{"formula": "La₂Ni₂Sn", "sg": "P4/mbm", "xc": "optB86b-vdW", "D(E) averaged from about 0.2 eV below to about 0.2 eV above E_F [states/eV per atom]": 0.744}
{"formula": "BaMgGe(110) surface", "sg": "P2₁3", "case": "film thickness 15.3 Å", "xc": "vdW-DF-C09", "IP [eV]": 1.88}